Co3NiCu3Zn (P-6m2), at 6 GPa
functional: RPBE
density of states within about 0.2 eV of the Fermi energy: 0.791 states/eV per atom
spin polarisation near the Fermi level: -53.47 %
maximum atom-resolved spin moment: 1.509 μ_B